Crystal & System & Functional & Shortest bond from adsorbate N to surface Y [Å] & Largest change in N–N bond distance upon adsorption [Å] \\
\hline
N2 adsorption on fluorinated bixbyite Y2O3(111), bridging F coverage 3.1 nm⁻² & molecularly adsorbed at 0.52 per nm² & r2SCAN+rVV10 & 2.73 & 0.000 \\